Calculated properties

BiScO2S [P4mm]
functional: LDA
bulk modulus: 107 GPa